Computed values

A Sb dopant on a Zn site (Sb$_{\mathrm{Zn}}$) in magnesium zinc selenide (MgZn$_7$Se$_8$) (space group F-43m, cubic) (alloy with ordered site occupancy, 4b crystallographic site with 4 adjacent selenium atoms, 2.47 Å away on average) was studied in HSE06 hybrid DFT, where its distance from the Sb atom to its nearest neighbour, Zn (charge -1) equals 2.62 Å and its displacement of the Sb atom from the lattice site (charge -1) equals 0.78 Å.